Simulation summary

Formula; Case; Functional; Remark; C_Q(¹⁷O) [MHz]; EFG tensor asymmetry
amorphous InGaZnO4 of low density (5.53 g/cm³); "O atom (bonded to 2 In and 1 Ga; 2.61 Å from the defect) at interstitial H (charge -1; as a hydroxyl; nearest metals In at 2.5 Å, Ga at 2.5 Å, Ga at 2.6 Å, Zn at 2.6 Å and In at 3.1 Å)"; r²SCAN; "such values missed their lab check; a learned potential made the glass; metals trap two of the electrons, and in HSE06 such forms are almost never as stable as charge +1; includes a lasting rearrangement of the glass"; 5.14; 0.53